Simulation summary

| crystal | space group | system | method | lattice constant a [Å] | lattice constant c [Å] | mean distance from the doped site to its 3 nearest neighbours [Å] | change in volume per atom [%] |
|---|---|---|---|---|---|---|---|
| MgPbSSe | R3m | Sb substituting for S, 1 in 7 | PBE | 4.075 | 20.33 | 2.916 | 2.121 |